Calculated properties

We ran r2SCAN on r2SCAN+rVV10 geometries on an N atom (in C7H17HfN2O2; bonded to 2 C and Hf; one of 2 alike) of the adsorbed product of the step O-Hf(NEtMe)3* + HCOOH → O-Hf(NEtMe)2(O2CH)* + HNEtMe (earlier: Hf(NEtMe)4 binds at O-H and loses NEtMe as HNEtMe) on SiO2(101) (α-cristobalite, single SiOH: 4.9 nm⁻²) (θ = 0.61 nm⁻²) (remark: the product may have lower forms) and found that its Bader charge of N (ground state) is -1.26 e, its Bader charge of N (with the core hole, counting its charge) is -1.18 e and its adsorbate's gain of Bader electrons with the core hole (which overstates the charge transfer) is 0.12.
We ran PBEsol ΔSCF on r2SCAN+rVV10 geometries on a C atom (bonded to 2 C and N) of intact adsorbed aniline on bare, unpassivated amorphous Al2O3 (θ = 0.90 nm⁻²) (remark: one small patch, and a learned potential made the glass) and found that its core-level C 1s binding energy (from the vacuum level of the adsorbate-free surface, calibrated to one measured line) is 292.15 eV.
We ran DD-RSH-CAM on interstitial Pd in HfZrO4 [P-1] (an ordered alloy) (remark: a lower state may be missing; less sure for a partly filled d or f shell; the carriers may be the host's own; a charge may not be stable; this method missed its lab check) and found that its transition level above valence band (+4/+3) is 0.54 eV and its transition level below conduction band (+4/+3) is 5.99 eV.
When heavily phosphorus-doped GaAs (F-43m, 1.4×10²¹ dopant atoms/cm³ on 6.25% of the arsenic sites) (periodically repeated neutral dopants, lattice constants fixed at the undoped r2SCAN values, no SOC) is calculated with TASK on r2SCAN geometries (remark: not checked against measurements), the number of free carriers per dopant in the host's bands is 0.00.
When the reaction Mo(C6H6)2(g) + 18 N2H4(g) → Mo(s) + 12 HCN(g) + 24 NH3(g) is calculated with CCSD(T) with measured sublimation enthalpies, the reaction enthalpy at 298 K is -16.76 eV.
We ran HSE06 on W on In's site in InGaZnO4 [P2/m] (Ga and Zn ordered in rows, charge +2, spin 1/2, on the In site with 6 O at a mean 2.19 Å, about Ci symmetry, nucleus: O with 1 W at 2.01 Å, 1 Zn at 2.06 Å and 2 In at 2.22 to 2.24 Å, 2.01 Å from the atom with the most spin, mean of 2 alike) (remark: sensitive to the k-mesh) and found that its isotropic ¹⁷O hyperfine coupling a is -3.69 MHz, its axial ¹⁷O hyperfine coupling b (A∥ = a + 2b) is -5.12 MHz, its quadrupole coupling eQVzz/h of ¹⁷O is -0.96 MHz, its field-gradient asymmetry η is 0.67, its net spin on the atom (in its Voronoi cell) is 0.042 electrons and its net p spin on the atom (in its PAW sphere) is 0.011 electrons.
We ran r2SCAN+rVV10 on the reaction Ti-O + H2 → Ti-H + H-O of one molecule with one Ti-O bond in a-SrTiO3 (lowest among the bonds of this kind examined) (remark: barely checked against measurements; a learned potential made the glass; probably about 0.2 eV too low, to judge by coupled cluster on molecules; the search is unsure in glasses with a metal; reducing the cations instead may be far more favourable; the attacked bond doesn't fully break) and found that its transition-state energy (relative to the free gas and the empty glass) is 0.73 eV.
We ran HISS on N_O near the SiO2/Al0.25Ga0.75N polar-face interfaces (d = 2.2 Å into a-SiO2 from the metal-polar (0001) Al0.25Ga0.75N interface (#1), 2 Si nearest neighbours) (remark: one site in one model; the same calculation in HSE06 missed its lab check) and found that its transition level above valence band of Al0.25Ga0.75N (+1/0) is 1.63 eV.